First-principles data

With transition-state theory on HSE06-D3(BJ)//r2SCAN+rVV10, we obtain for the etch step (*O)2Si(OH)2 + H2O(g) → (*O)Si(OH)3 + *OH (H2O breaking the Si-O back bond; once the site has reacted with 1 H2O) on α-cristobalite SiO2(101) surface with 4.9 NH2 groups per nm² (1.63 nm² cell) (remark: r2SCAN+rVV10 missed its lab check on barriers; the surface is metastable, as it has a lower form) a log10 of the rate of passage through the TS in s⁻¹ per free site from the gas-phase reactant at 1 Torr and 25 °C of -16.7, a log10 of the rate of passage through the TS in s⁻¹ per free site from the gas-phase reactant at 1 Torr and 250 °C of -8.9, a log10 of the rate of passage through the TS in s⁻¹ per free site from the gas-phase reactant at 1 Torr and 600 °C of -4.7, a base-10 logarithm of the first-order rate constant in s⁻¹ for reaction of the adsorbed reactant at 25 °C of -13.2, a base-10 logarithm of the first-order rate constant in s⁻¹ for reaction of the adsorbed reactant at 250 °C of -2.4 and a base-10 logarithm of the first-order rate constant in s⁻¹ for reaction of the adsorbed reactant at 600 °C of 3.4.